Mn2YSi2 (space group #139), Ga atom occupying a Si lattice site (GaSi), dopant: Ga, 5.56% by MS1 => electronic DOS in a window of about ±0.4 eV centered on the Fermi energy 0.486 states/eV per atom, spin polarization around the Fermi energy -29.51 %, total spin magnetic moment of the cell 35.97 Bohr magnetons, highest spin moment of any atom 2.326 Bohr magnetons
CuErSi (space group #194), neutral Si-on-Cu antisite defect (SiCu), calculated in a cell of 24 atoms by r2SCAN (remark: doubtful: the cells may be in different spin or electronic states, so their differences needn't come from the stated change) => electronic DOS in a window of about ±0.4 eV centered on the Fermi energy 1.131 states/eV per atom, spin polarization around the Fermi energy -63.96 %, total spin magnetic moment of the cell 23.87 Bohr magnetons, highest spin moment of any atom 2.889 Bohr magnetons
PtNb3Ta2 (space group #65) by MACE-MPA-0 (machine-learned potential) => compression modulus 205 GPa
ordered WSe0.5Te1.5 (space group #6), sheet, 2 ML by HSE06+D3(BJ) => electronic DOS in a window of about ±0.2 eV centered on the Fermi energy 0.121 states/eV per atom
In2GeSTe2 (space group #107) by SG4 (remark: doubtful: it includes the strain energy of another functional's geometry) => formation energy from the elements -0.20 eV/atom
Y8SiAs4S3 (space group #166), neutral S-on-As antisite defect (SAs) (site 1 of 2), calculated in a cell of 32 atoms by r2SCAN+SOC => electronic DOS in a window of about ±0.4 eV centered on the Fermi energy 0.254 states/eV per atom
SnZn5Y6 (space group #12), In atom occupying a Zn lattice site (InZn) (site 2 of 3), 1 out of 10 by optB86b-vdW (remark: doubtful: it includes the strain energy of another functional's geometry) => substitutional energy -0.33 eV
Ni5Pt2 (space group #12), (100) slab, 7.9 Å thick film by HSE06 => electronic DOS in a window of about ±0.2 eV centered on the Fermi energy 0.217 states/eV per atom, spin polarization around the Fermi energy -7.55 %, highest spin moment of any atom 1.252 Bohr magnetons
Y8NSe3S3 (space group #166), neutral S monovacancy (VS), calculated in a cell of 30 atoms by HSE06 => electronic DOS in a window of about ±0.4 eV centered on the Fermi energy 0.334 states/eV per atom
Ti2Cu3Al (space group P63/mmc), (10-10) surface, 4.3 Å film by MACE-MPA-0 (machine-learned potential) => surface energy per unit area 1.61 J/m2
Cu4La3P4O2 (space group #139) by MACE-MPA-0 (machine-learned potential) => formation energy from the elements -1.47 eV/atom
AuMgSb (space group #216), (110) slab, 6.8 Å thick film by HSE06 => electronic DOS in a window of about ±0.2 eV centered on the Fermi energy 0.213 states/eV per atom
CoRuSc6 (space group #139), (100) slab, 11.1 Å thick film by AM05 => magnetic moment per atom 0.07 μB per atom
MnLiCl3 (space group #148) by SCAN => magnetic moment per atom 1.00 μB per atom
ZnAuTi4 (space group #123), W atom occupying a Ti lattice site (WTi) (next to 8 Ti and 4 Zn), 1 out of 16 by PBEsol => electronic DOS in a window of about ±0.4 eV centered on the Fermi energy 0.844 states/eV per atom
AuCd-type PtMo, (110) slab, 5.8 Å thick film by LDA => electronic DOS in a window of about ±0.2 eV centered on the Fermi energy 1.269 states/eV per atom
Pd8SnAs2 (space group P-1), (100) surface, 8.9 Å film by rev-vdW-DF2 => WF 4.99 eV
ordered Mg2Si0.25Sn0.75, (111) film, approximately 12 Å thick, with Cd on the outermost Mg sites by r2SCAN => conduction band minimum below the vacuum level 3.68 eV
CoNi5Cu4 (space group P4/mmm), (110) surface, 5.2 Å film by r2SCAN => surface energy per unit area 2.23 J/m2
Y2Pt3Al (space group P63/mmc), Ge substituting for Al, 16.7% Ge by r2SCAN => electronic DOS in a window of about ±0.4 eV centered on the Fermi energy 0.437 states/eV per atom
Ga4Cu7Au3 (space group #2), neutral Cu monovacancy (VCu) (next to 1 Au, 6 Cu and 4 Ga), calculated in a cell of 28 atoms by r2SCAN+SOC => electronic DOS in a window of about ±0.4 eV centered on the Fermi energy 0.290 states/eV per atom
MnSr2S2F2 (space group #115), neutral Sr-on-Mn antisite defect (SrMn), calculated in a cell of 28 atoms by r2SCAN => total spin magnetic moment of the cell 5.001 Bohr magnetons, highest spin moment of any atom 4.171 Bohr magnetons
AgPt4 (space group #87), (100) slab, 9.4 Å thick film by r2SCAN => average nearest-neighbor distance ⟨dNN⟩ 2.682 angstrom, film thickness (nucleus to nucleus) 8.418 angstrom, minimum interatomic distance 2.625 angstrom
ordered MnP0.5As0.5 (space group #31), (100) slab, 9.7 Å thick film by PBEsol => electronic DOS in a window of about ±0.2 eV centered on the Fermi energy 0.572 states/eV per atom, spin polarization around the Fermi energy -25.21 %, highest spin moment of any atom 2.756 Bohr magnetons